Calculated properties

Mn11Pd21(111) surface (P4/mmm) by DFT (r2SCAN) (remark: on the MnPd3 side of (111), S next to Mn, H to Pd) → r2SCAN E_act for H2S_ads dissociation 0.06 eV, transition-state energy E_TS for dissociative adsorption of H2S (r²SCAN) -0.498 eV
Fe5Pt4(109) surface (I4/mmm) by DFT (r2SCAN) (remark: on (109), next to Fe) → r2SCAN E_act for H2S_ads dissociation 0.19 eV, DFT-r2SCAN energy of side-by-side H2S dissociation products -1.90 eV, transition-state energy E_TS for dissociative adsorption of H2S (r²SCAN) -0.439 eV
YPt3P(111) surface (P4mm) by DFT (r2SCAN) (remark: on the Pt side of (111), S next to Y, H to Pt) → r2SCAN E_act for H2S_ads dissociation 0.01 eV, transition-state energy E_TS for dissociative adsorption of H2S (r²SCAN) -0.752 eV
NdNi3Ga2(10-10) surface (P-62m) by DFT (r2SCAN) (remark: on (10−10), S next to Nd, H to Ni) → r2SCAN E_act for H2S_ads dissociation 0.11 eV, transition-state energy E_TS for dissociative adsorption of H2S (r²SCAN) -0.613 eV